Simulation summary

Calculations on a Mg substitutional on Si (MgSi) in TiSi [Pnma, #62] with r²SCAN yield a Mg Bader charge of 1.25 e, an atomic magnetic moment of magnesium of 0 μ_B, a relaxation volume of 7.8 Å³, a minimum Mg-Si distance of 2.48 Å and a minimum Mg-Ti distance of 2.62 Å.

Calculations on a Mg atom (bonded to 2 C, and to 3 O of the surface) of intact adsorbed Mg(EtCp)2 on (0001)-oriented α-Al₂O₃ with its surface hydroxylated to 15.3 bridging OH per nm² (surface coverage 0.73 nm⁻²) with r2SCAN on r2SCAN+rVV10 geometries (remark: partly dissociated, with a bond stretched by over 18%) yield a Bader charge on Mg in the ground state of 1.66 e, a final-state Bader charge of Mg, including the core-hole charge of 2.07 e and an adsorbate's uptake of Bader electrons in response to core ionisation (overstates the charge transfer) of 0.16.

Calculations on a Mg atom (bonded to 3 C, and to 3 O of the surface) of intact adsorbed MgCp2 on bare (1̄11) surface of monoclinic HfO₂ (surface coverage 0.76 nm⁻²) with r2SCAN on r2SCAN+rVV10 geometries (remark: partly dissociated, with a bond stretched by over 18%) yield a Bader charge on Mg in the ground state of 1.65 e, a final-state Bader charge of Mg, including the core-hole charge of 2.11 e and an adsorbate's uptake of Bader electrons in response to core ionisation (overstates the charge transfer) of 0.24.

With r²SCAN, we obtain for a Mg substitutional on In adjacent to a Ti substitutional on In (MgIn–TiIn) in c-In₂O₃ (charge 0, on the In site with 6 O at 2.18 Å and the In site with 6 O at 2.13 to 2.23 Å, atom: Mg with 6 O at 2.10 to 2.35 Å, part of the defect) a ground-state Bader charge of Mg of 1.70 e.

Calculations on Mg migration by the vacancy mechanism in IrAl [Pm-3m] (on Ir's site, paired with a vacancy of Ir) with r²SCAN yield a Bader charge on Mg at the saddle point of 1.59 e, a m_Mg at the TS of 0 μ_B, a relaxation volume ΔV_rel at the transition state of 7.8 Å³, a minimum Mg-Al distance at the transition state of 2.64 Å and a minimum Mg-Ir distance at the transition state of 2.78 Å.

Calculations on a Mg substitutional on Zr (MgZr) in ZrN [Fm3̄m, #225] with r²SCAN yield a Mg Bader charge of 1.73 e, an atomic magnetic moment of magnesium of 0 μ_B and a minimum Mg-N distance of 2.26 Å.